Simulation summary

With DFT-HSE06, we obtain for Be2SnGeP4 (space group I-4) a cell volume per atom of 18.5 Å3/atom.